Hg3NBr3 [Pm] was studied in PBEsol, where its formation energy equals -0.1 eV atom⁻¹.

Within optB86b-vdW, V3ZrB4 [Pmm2] (remark: doubtful: it includes the strain energy of another functional's geometry) is found to have a formation energy of -0.7 eV atom⁻¹.